Calculated properties

Task: estimate the GGA-PBE result for PtPdSi [F-43m].
Answer: cell length a 5.739 Å, density ρ 11.58 g/cm3, average nearest-neighbor distance 2.485 Å, minimum first-shell coordination distance d$_{min}$ of Pd 2.485 Å and longest Pd–X distance (X = first-shell neighbor) 2.485 Å

Q: What does DFT-LDA give for a 2D sheet of BiGeSbSe$_4$?
A: The calculated VBM–CBM gap is 0.00 eV.

Task: estimate the DFT-LDA result for trigonal MoS$_2$Se$_2$V [P3m1, trigonal].
Answer: magnetic moment 0.08 μ_B/atom

Q: What does r²SCAN give for orthorhombic NbSi$_6$Ta$_2$ [C222, orthorhombic] (-1.5% biaxial strain in the (001) plane)?
A: The V/N is 14.1 A^3/atom.

Task: estimate the r²SCAN result for cubic magnesium monosulfide [Fm$\bar{3}$m, cubic] (on the lattice of MgSe).
Answer: arithmetic mean of the Voigt and Reuss shear moduli 33.48 GPa, VRH Young's modulus 78.91 GPa, second-order elastic constant C$_{11}$ 64.42 GPa, second-order elastic constant C$_{12}$ 29.15 GPa and second-order elastic constant C$_{44}$ 51.35 GPa

Q: What does r²SCAN give for triclinic C$_4$Ta$_3$W [P$\bar{1}$, triclinic] (C2/m order with 42% unlike pairs)?
A: The density of states within about 0.4 eV of the Fermi energy is 0.305 states/eV per atom.

Q: What does GGA-PBEsol give for Al4As3Sb [Cm] (+0.5% biaxial strain in the (010) plane)?
A: The calculated VBM–CBM gap is 0.84 eV.

Task: estimate the PET-MAD-S 1.6 (machine-learned potential) result for triclinic AgF$_6$Si [P$\bar{1}$, triclinic].
Answer: E$_f$ -2.57 eV atom⁻¹

Task: estimate the GGA-PBE result for Mg3Zn2O5 [R-3m].
Answer: cell length a 3.035 Å, cell length c 37.00 Å, density ρ 4.790 g/cm3 and average nearest-neighbor distance 2.132 Å

Task: estimate the PBE+U result for orthorhombic Mn$_2$O$_5$Tl$_2$ [Cmc2$_1$, orthorhombic].
Answer: E$_f$ -1.40 eV atom⁻¹

Task: estimate the GFN1-xTB (tight binding) result for tetragonal AlAs$_4$Ga$_4$Sb [I$\bar{4}$m2, tetragonal].
Answer: arithmetic mean of the Voigt and Reuss shear moduli 26.19 GPa, VRH Young's modulus 68.23 GPa, second-order elastic constant C$_{11}$ 97.57 GPa, second-order elastic constant C$_{12}$ 30.31 GPa, second-order elastic constant C$_{13}$ 45.52 GPa and second-order elastic constant C$_{33}$ 80.46 GPa

Task: estimate the DFT-LDA result for rhombohedral gallium monosulfide [R$\bar{3}$m, rhombohedral] (+1.2% biaxial strain in the (0001) plane).
Answer: direction-averaged hole mass m$_h$ (harmonic mean) 0.330 m₀, strain energy 2.605 meV per atom and average of the two in-plane principal stresses (tension taken as positive) 1.648 GPa

Q: What does GGA-PBE give for cristobalite-type boron orthophosphate [I$\bar{4}$, tetragonal] (remark: doubtful)?
A: The direction-averaged hole mass m$_h$ (harmonic mean) is 3.858 m₀.

Q: What does GGA-PBEsol give for tetragonal LaMgO$_4$Ti [I4mm, tetragonal]?
A: The V/N is 12.1 A^3/atom.

Task: estimate the GW (G₀W₀@PBE) result for ZrSiO4 [Cmmm].
Answer: calculated minimum direct band gap 3.128 eV

Task: estimate the GGA-PBE result for tetragonal ordered Ba$_{0.5}$Sr$_{0.5}$Si$_2$ [I$\bar{4}$m2, tetragonal] (+1.5% biaxial strain in the (001) plane).
Answer: calculated VBM–CBM gap 0.00 eV

Q: What does mBJ give for monoclinic HgSe$_6$Zn$_5$ [Pm, monoclinic] (-1% biaxial strain in the (001) plane)?
A: The direction-averaged hole mass m$_h$ (harmonic mean) is 0.462 m₀.

Q: What does PBE+D3 give for rhombohedral AlAsClCu [R3m, rhombohedral] (remark: doubtful)?
A: The density of states within about 0.2 eV of the Fermi energy is 0.151 states/eV per atom.

Task: estimate the GGA-PBEsol result for orthorhombic HfO$_4$Sn [Cmmm, orthorhombic] (+2% uniaxial strain along [010]).
Answer: longest O–X distance (X = first-shell neighbor) 2.117 Å and average transverse strain -0.210 %

Q: What does r²SCAN give for monoclinic CoGeNiSi [P2$_1$, monoclinic] (+3% biaxial strain in the (010) plane, other dimensions held)?
A: The density of states within about 0.2 eV of the Fermi energy is 0.457 states/eV per atom.

Q: What does r²SCAN give for monoclinic ordered NiGe$_{0.125}$Si$_{0.875}$ [Pm, monoclinic] (-1.5% biaxial strain in the (100) plane)?
A: The density of states within about 0.4 eV of the Fermi energy is 0.253 states/eV per atom, the strain energy is 4.943 meV per atom and the average of the two in-plane principal stresses (tension taken as positive) is -4.365 GPa.

Q: What does CHGNet 0.3.0 (machine-learned potential) give for monoclinic Cu$_7$InO$_4$ [P2/m, monoclinic] (at 2 GPa)?
A: The V/N is 13.3 A^3/atom.

Q: What does PBE+D3(BJ) give for rhombohedral Al$_4$SSe$_2$Te [R3m, rhombohedral]?
A: The direction-averaged hole mass m$_h$ (harmonic mean) is 0.311 m₀.

Task: estimate the r²SCAN result for monoclinic cadmium pyrovanadate [C2/m, monoclinic] (-3.6% biaxial strain in the (001) plane, other dimensions held).
Answer: calculated VBM–CBM gap 2.73 eV

Task: estimate the PBE+D3(BJ) result for CaF2 [Fm-3m] (+1% uniaxial strain along [001], other dimensions held).
Answer: strain energy 0.457 meV per atom and uniaxial stress (+ tensile, − compressive) 1.570 GPa

Task: estimate the PET-OMAD-S (machine-learned potential) result for tetragonal ordered Ti$_{0.5}$Hf$_{0.5}$ [P4/mmm, tetragonal].
Answer: E − E(Pmm2) 64.14 meV per atom

Task: estimate the HSE result for monoclinic AlCu$_4$In$_3$O$_8$ [P2/m, monoclinic].
Answer: calculated VBM–CBM gap 1.92 eV

Q: What does rSCAN give for a 2D sheet of CdS$_2$Sn?
A: The calculated minimum direct band gap is 2.377 eV.

Q: What does SevenNet-0 (machine-learned potential) give for rhombohedral F$_2$O$_2$SmY [R3m, rhombohedral] (remark: without LO-TO splitting)?
A: The highest Γ-point phonon frequency is 444 cm^-1.

Q: What does PET-OMat-S (machine-learned potential) give for MgNiF4 [Cmmm]?
A: The V/N is 11.4 A^3/atom.

Q: What does BLYP+D3 give for orthorhombic Ge$_3$KP$_3$ [Pmc2$_1$, orthorhombic] (-1.2% biaxial strain in the (001) plane)?
A: The strain energy is 1.361 meV per atom and the average of the two in-plane principal stresses (tension taken as positive) is -0.734 GPa.

Q: What does GGA-PBEsol give for wurtzite magnesium telluride (-1.2% biaxial strain in the (0001) plane)?
A: The static relative permittivity is 7.8.
When unstrained MgTe (β, wurtzite, P63mc) is measured, the static permittivity is 6.1.